First-principles data

Within DFT (r2SCAN), amorphous Ni50B38Ta12 (remark: a learned potential made the glass; not converged) is found to have a thermopower at 300 K of 2.8 μV/K. Within DFT (r2SCAN), a-W0.64Ni0.36 (remark: a learned potential made the glass; some cells are partly ordered; not converged) is found to have a thermopower at 300 K of 2.5 μV/K. Within DFT (r2SCAN), glassy Zr72Ni22Mo6 (remark: a learned potential made the glass; not converged) is found to have a thermopower at 300 K of 1.5 μV/K. Within DFT (r2SCAN), a-Ni0.66Si0.34 (remark: a learned potential made the glass; not converged) is found to have a thermopower at 300 K of 2.6 μV/K. Within DFT (r2SCAN), amorphous Zr50Nb29Ta21 (remark: a learned potential made the glass; some cells are partly ordered; not converged) is found to have a thermopower at 300 K of 3.0 μV/K. Within DFT (r2SCAN), a-Ca0.59Zr0.2Mg0.16P0.05 (remark: a learned potential made the glass; the alloy has partly unmixed; not converged) is found to have a thermopower at 300 K of 2.2 μV/K. a-Cu0.67W0.33 was studied in DFT (r2SCAN) (remark: a learned potential made the glass; the alloy has partly unmixed; some cells are partly ordered; not converged), where its thermopower at 300 K equals 3.9 μV/K. Within DFT (r2SCAN), a-Ti0.47Zr0.27Ni0.26 (remark: a learned potential made the glass; not converged) is found to have a thermopower at 300 K of 2.0 μV/K. a-Ti–Zr (50 at.% Ti and 50 at.% Zr) was studied in DFT (r2SCAN) (remark: a learned potential made the glass; not converged), where its thermopower at 300 K equals 1.8 μV/K. a-Ni0.44Au0.31B0.18P0.07 was studied in DFT (r2SCAN) (remark: a learned potential made the glass; not converged), where its thermopower at 300 K equals 2.0 μV/K.